* V_O–2H complex near the a-Al$_2$O$_3$/β-Ga$_2$O$_3$(-201) interface, 3.3 Å into the β-Ga2O3 from interface 1: TASK (remark: one site in one model; a metastable level in HSE06; the same calculation in HSE06 missed its lab check) charge transition level (CTL) +1/0 with the β-Ga$_2$O$_3$ VBM set to zero 1.94 eV
* an O vacancy near the interface of amorphous SiO2 on β-Ga2O3(-201), 6.1 Å into the β-Ga2O3 from interface 1, at a site bonded to 4 Ga: r2SCAN (remark: one site in one model; a metastable level in HSE06; the same calculation in HSE06 missed its lab check) charge transition level (CTL) +1/0 with the β-Ga$_2$O$_3$ VBM set to zero 1.95 eV